{"formula": "Au6CdZrSe3S3", "sg": "R3", "xc": "DFT (PBEsol)", "V/N [A^3/atom]": 23}
{"formula": "Na₄RuPtSb₄", "sg": "P1̄", "case": "Pt_Na× (15-fold site), 30-atom cell, from the pure elements", "xc": "DFT (PBE)", "energy of formation [eV]": 0.5}
{"formula": "Sr₂MgB₂O₆ (100) surface", "sg": "C2/m", "case": "3.9 Å film", "xc": "DFT (PBEsol)", "ionization energy [eV]": 4.2}
{"formula": "Sn3GeO8", "sg": "I-42m", "xc": "DFT (PBEsol)", "V/N [A^3/atom]": 11}
{"formula": "zinc-blende GaSb", "sg": "F-43m", "xc": "MACE-MPA-0+D3(BJ) (machine-learned potential)", "maximum zone-centre phonon frequency ω_max of the modelled cell [cm-1]": 209.6}
{"formula": "YInTeSe (112̄0) surface", "sg": "R3m", "case": "8.4 Å film", "xc": "hybrid DFT (HSE06)", "computed band gap Eg [eV]": 1.3}
{"formula": "c-silicon (111) surface", "case": "15.8 Å film, hydrogen-capped", "xc": "HSEsol", "computed minimum direct energy gap [eV]": 2.321, "experiment": "bulk Si (diamond, Fd-3m): smallest direct gap = 3.4 eV (approximate)"}
{"formula": "GeSi₂N₄", "sg": "Imma", "case": "V_Ge×, 28-atom cell, from the pure elements", "xc": "SevenNet-l3i5 (machine-learned potential)", "energy of formation [eV]": 7.0}
{"formula": "Ga₂PSb", "sg": "R3m", "case": "Sbᵢ×, 28-atom cell", "xc": "DFT (PBE)", "DOS within ~0.4 eV of EF [states/eV per atom]": 0.129}
{"formula": "Hf2GeSiO8", "sg": "I-4", "xc": "DFT (PBE)", "V/N [A^3/atom]": 10}
{"formula": "Bi₃SbSe₂Te₄ (010) surface", "sg": "Cm", "case": "4.3 Å film", "xc": "DFT (PBEsol)", "average nearest-neighbor distance [Å]": 2.738, "slab thickness between the outermost nuclei [Å]": 4.771, "smallest interatomic separation [Å]": 2.622}
{"formula": "Fe2PtNi", "sg": "C2/m", "case": "(010) surface, 8.0 Å film", "xc": "DFT (PBE)", "work function [eV]": 4.5}
{"formula": "InGaAlP3", "sg": "C2221", "case": "(110) surface, 15.9 Å film", "xc": "DFT (r2SCAN)", "E_surf [J m-2]": 1.4}
{"formula": "NiCu₂Al (112̄0) surface", "sg": "R3̄m", "case": "7.8 Å film", "xc": "MACE-MPA-0 (machine-learned potential)", "E_surf [J m-2]": 1.4}
{"formula": "CdZnTe2", "sg": "I-42d", "case": "(110) surface, 4.5 Å film", "xc": "DFT (PBEsol)", "E_surf [J m-2]": 0.3}
{"formula": "orthorhombic iron tetraboride (010) surface", "case": "10.5 Å film", "xc": "r2SCAN+rVV10", "remark": "doubtful: it includes the strain energy of another functional's geometry", "E_surf [J m-2]": 4.0}
{"formula": "lithium iron nitride", "sg": "C2/c", "case": "V_Fe×, 24-atom cell, from the pure elements", "xc": "DFT (PBEsol)", "remark": "doubtful", "energy of formation [eV]": 1.6}
{"formula": "RuAl₂", "sg": "I4/mmm", "case": "Fe_Ru, under -0.5% of biaxial strain in the (001) plane, 1 in 9", "xc": "SevenNet-l3i5 (machine-learned potential)", "ΔE_sub [eV]": 1.2}
{"formula": "TaNbP₂", "sg": "Imm2", "xc": "PET-MAD-S 1.6 (machine-learned potential)", "formation energy per atom [eV atom⁻¹]": -1.1}
{"formula": "Ti3NbAl2C2", "sg": "P3m1", "xc": "DFT (PBE)", "DOS within ~0.4 eV of EF [states/eV per atom]": 0.359}
{"formula": "GaBAl₆P₈", "sg": "P1", "xc": "PET-OMat-S (machine-learned potential)", "formation energy per atom [eV atom⁻¹]": -0.5}
{"formula": "Li₄ZnCdCl₈", "sg": "F4̄3m", "xc": "PBE+D3", "average electron effective mass [mₑ]": 0.41}
{"formula": "AlB2-type manganese diboride", "case": "Cl_B, 1 in 16", "xc": "DFT (LDA)", "remark": "doubtful: the result may have an error that comes from the set-up or the analysis", "cell spin magnetic moment [μ_B]": 0.414}
{"formula": "Bi₄SSe₅", "sg": "C2/m", "xc": "PBE+D3(BJ)", "V/N [A^3/atom]": 28}